{"formula": "monoclinic zirconia", "sg": "P2₁/c", "case": "O-Nb pair (Oᵢ–Nb_Zr), charge -2, spin 1/2, about C1 symmetry, nucleus: Zr with 7 O at 2.05 to 2.38 Å, 3.42 Å from the atom with the most spin", "xc": "DD-PBE0 on HSE06 geometries", "remark": "hardly checked against measurements for such a metal; the isotropic part is numerically unsure by about 3 MHz; the isotropic part lacks core polarization", "isotropic ⁹¹Zr hyperfine coupling a [MHz]": -5.50}
{"formula": "ordered Hf₀.₅Zr₀.₅O₂", "sg": "Pc", "case": "N-La pair (N_O–La_Hf), polar orthorhombic phase, Hf and Zr in alternate (001) planes, charge +1, spin 1/2, on the O site with 2 Hf and 2 Zr at a mean 2.19 Å, about C1 symmetry, nucleus: Zr with 7 O at 2.00 to 2.38 Å and 1 N at 2.15 Å, 2.15 Å from the atom with the most spin", "xc": "PBEsol on HSE06 geometries", "remark": "this charge is never the stable one; the isotropic part is numerically unsure by about 3 MHz; the isotropic part lacks core polarization", "isotropic ⁹¹Zr hyperfine coupling a [MHz]": 8.45}